Formula & Case & Method & Remark & Total energy difference with respect to the polar Pca2_1 polymorph [meV per formula unit] \\
\hline
tetragonal P42/nmc HfO$_2$ with Sc and V substituting 3.12% and 3.12% of the cations, respectively & cell and ions relaxed to zero stress, single Hf$_{30}$ScVO$_{64}$ SQS cell & DFT (r2SCAN) & the same calculation in r2SCAN+rVV10 missed its lab check; the tetragonal cell has distorted in this method & 43.9 \\
Pbcn-phase HfO$_2$:La, 6.25% cation-site substitution, 1.56% compensating V_O and 3.12% uncompensated V_O on the O sublattice & cell and ions relaxed to zero stress, single Hf$_{30}$La$_2$O$_{61}$ SQS cell & DFT (r2SCAN) & not checked against measurements; an electronic state is unsure & 39.9 \\
(Ca, W) co-doped monoclinic HfO$_2$ (P21/c) with 6.25% Ca and 6.25% W on the cation sites & cell and ions relaxed to zero stress, single Hf$_{28}$Ca$_2$W$_2$O$_{64}$ SQS cell & DFT-PBEsol & not checked against measurements & -49.0 \\
tetragonal (P42/nmc) Hf0.5Zr0.5O2 with Ho on 12.5% of the cation sites and compensating vacancies on 3.12% of the O sites & stress-free, one quasi-random Hf14Zr14Ho4O62 cell & DFT-PBEsol & the same calculation in r2SCAN+rVV10 missed its lab check & -15.0 \\
tetragonal P42/nmc ZrO$_2$ with Eu substituting 12.5% of the cation sites and charge-compensating vacancies on 3.12% of the O sites & cell and ions relaxed to zero stress, single Zr$_{28}$Eu$_4$O$_{62}$ SQS cell & r2SCAN+rVV10 & this method missed its lab check; a more distorted form of the stress-free polar phase is lower & -55.4 \\
(Sc, P) co-doped monoclinic HfO$_2$ (P21/c) with 9.38% Sc and 9.38% P on the cation sites & cell and ions relaxed to zero stress, single Hf$_{26}$Sc$_3$P$_3$O$_{64}$ SQS cell & DFT-PBEsol & not checked against measurements & -54.7 \\
antipolar Pbca-Hf$_{0.25}$Zr$_{0.75}$O$_2$ with 12.5% of the host cations replaced by gadolinium and 3.12% of the oxygen sites left vacant to compensate & cell and ions relaxed to zero stress, single Zr$_{21}$Hf$_7$Gd$_4$O$_{62}$ SQS cell & DFT (r2SCAN) & not checked against measurements; the polar phase is strongly distorted; a more distorted form of the stress-free polar phase is lower & -22.0 \\
antipolar orthorhombic Pbca Hf$_{0.5}$Zr$_{0.5}$O$_2$ with cation fractions of 3.12% magnesium and 6.25% tantalum & cell and ions relaxed to zero stress, single Zr$_{15}$Hf$_{14}$Ta$_2$MgO$_{64}$ SQS cell & DFT-PBEsol & not checked against measurements & -13.7 \\
antipolar orthorhombic Pbca ZrO$_2$ with cation fractions of 6.25% magnesium and 6.25% tungsten & cell and ions relaxed to zero stress, single Zr$_{28}$Mg$_2$W$_2$O$_{64}$ SQS cell & DFT (r2SCAN) & not checked against measurements & -2.7 \\
tetragonal (P42/nmc) Hf0.5Zr0.5O2 with Mg on 6.25% of the cation sites and W on 6.25% of the cation sites & stress-free, one quasi-random Hf14Zr14Mg2W2O64 cell & DFT (r2SCAN) & the same calculation in r2SCAN+rVV10 missed its lab check; the tetragonal cell is distorted, and is tetragonal only on average & 20.4 \\
tetragonal P42/nmc Hf$_{0.25}$Zr$_{0.75}$O$_2$ with Al substituting 6.25% of the cation sites and charge-compensating vacancies on 1.56% of the O sites & cell and ions relaxed to zero stress, single Zr$_{23}$Hf$_7$Al$_2$O$_{63}$ SQS cell & r2SCAN+rVV10 & this method missed its lab check & 5.1 \\
tetragonal P42/nmc ZrO$_2$ with Al and V substituting 3.12% and 3.12% of the cations, respectively & cell and ions relaxed to zero stress, single Zr$_{30}$AlVO$_{64}$ SQS cell & r2SCAN+rVV10 & this method missed its lab check & -8.5 \\
Y/H co-doped o-HfO$_2$ (nonpolar Pbcn, Y on 6.25% of cation sites, H on 3.12% of anion sites) & cell and ions relaxed to zero stress, single Hf$_{30}$Y$_2$O$_{62}$H$_2$ SQS cell & HSE06 on r2SCAN+rVV10 geometries & not checked against measurements & 20.3 \\
holmium-doped HfO$_2$, monoclinic P21/c polymorph, 6.25% cation-site substitution, 1.56% of O sites vacant as compensation & cell and ions relaxed to zero stress, single Hf$_{30}$Ho$_2$O$_{63}$ SQS cell & DFT (LDA) & not checked against measurements & -38.5 \\
monoclinic (P21/c) Hf0.5Zr0.5O2 with Al on 6.25% of the cation sites, Gd on 6.25% of the cation sites and compensating vacancies on 3.12% of the O sites & stress-free, one quasi-random Hf14Zr14Al2Gd2O62 cell & DFT-PBEsol & not checked against measurements; a more distorted form of the stress-free monoclinic phase is lower & -38.9 \\
(Si, Sn) co-doped monoclinic ZrO$_2$ (P21/c) with 3.12% Si and 3.12% Sn on the cation sites & cell and ions relaxed to zero stress, single Zr$_{30}$SiSnO$_{64}$ SQS cell & DFT (LDA) & not checked against measurements & -30.8 \\
Pbca-type antipolar ZrO$_2$ with a cation-site Al fraction of 6.25% and a compensating O-site vacancy fraction of 1.56%, dopants filled successively into adjacent cation planes normal to the polar-phase b axis & Zr$_{30}$Al$_2$O$_{63}$ supercell, cell shape and volume relaxed to zero stress & DFT-PBEsol & not checked against measurements & 2.7 \\
C-doped m-HfO$_2$ (P21/c), 1.56% of anion sites substituted, with 1.56% compensating O vacancies & Hf$_{32}$CO$_{62}$ supercell, cell shape and volume relaxed to zero stress & DFT (r2SCAN) & not checked against measurements & -74.2 \\
tetragonal P42/nmc ZrO$_2$ with Ga and V substituting 3.12% and 3.12% of the cations, respectively & cell and ions relaxed to zero stress, single Zr$_{30}$GaVO$_{64}$ SQS cell & DFT (r2SCAN) & the same calculation in r2SCAN+rVV10 missed its lab check & -4.6 \\
tetragonal P42/nmc Hf$_{0.25}$Zr$_{0.75}$O$_2$ with Y substituting 12.5% of the cation sites and charge-compensating vacancies on 3.12% of the O sites & cell and ions relaxed to zero stress, single Zr$_{21}$Hf$_7$Y$_4$O$_{62}$ SQS cell & DFT-PBEsol & the same calculation in r2SCAN+rVV10 missed its lab check; a more distorted form of the stress-free polar phase is lower & -43.1 \\
antipolar orthorhombic Pbca ZrO$_2$ with cation fractions of 6.25% barium and 12.5% niobium & cell and ions relaxed to zero stress, single Zr$_{26}$Nb$_4$Ba$_2$O$_{64}$ SQS cell & DFT (r2SCAN) & not checked against measurements & -11.9 \\
tetragonal P42/nmc Hf$_{0.5}$Zr$_{0.5}$O$_2$ with Al and Mo substituting 12.5% and 6.25% of the cations, respectively & cell and ions relaxed to zero stress, single Hf$_{13}$Zr$_{13}$Al$_4$Mo$_2$O$_{64}$ SQS cell & DFT-PBEsol & the same calculation in r2SCAN+rVV10 missed its lab check; the tetragonal cell is distorted, and is tetragonal only on average & -43.4 \\
La/H co-substituted tetragonal ZrO$_2$ of space group P42/nmc, with La on 3.12% of cation sites and H on 1.56% of anion sites & cell and ions relaxed to zero stress, single Zr$_{31}$LaO$_{63}$H SQS cell & r2SCAN+rVV10 & this method missed its lab check & 31.5 \\
antipolar orthorhombic Pbca Hf$_{0.5}$Zr$_{0.5}$O$_2$ with cation fractions of 6.25% gallium and 6.25% phosphorus & cell and ions relaxed to zero stress, single Hf$_{14}$Zr$_{14}$Ga$_2$P$_2$O$_{64}$ SQS cell & HSE06 on r2SCAN+rVV10 geometries & not checked against measurements & 38.7 \\